- TaAs (tantalum monoarsenide) (space group No. 109), Nb on the Ta site, 1/18 substitution: r²SCAN+D3(BJ)+SOC substitution energy E_sub -0.32 eV
- KPbF2Br(100) slab (space group No. 63), 8.9 Å slab: PBEsol theoretical minimum direct band gap 3.974 eV